At the HSE06 on r²SCAN geometries level, an O atom (bonded to 4 In at 2.14 to 2.26 Å) in indium zinc oxide (amorphous, 2 In per 1 Zn) (defect-free, melt-quenched sample 8) (remark: such values missed their lab check; a learned potential made the glass) shows a ¹⁷O C_Q of 1.72 MHz.